DFT results

* monoclinic HfO2 (P21/c), fluorine on the oxygen site complexed with an interstitial hydrogen atom, O site in a shell of 3 Hf, mean radius 2.08 Å, charge states +1 and 0 with net moments of 1 μB and 0 μB respectively, the +1 state being metastable: HISS (remark: one charge is never the lowest (negative U); one vibration describes it poorly; the host also self-traps holes; such values missed their lab check) emission FWHM at 0 K for hole capture in charge state 0 0.57 eV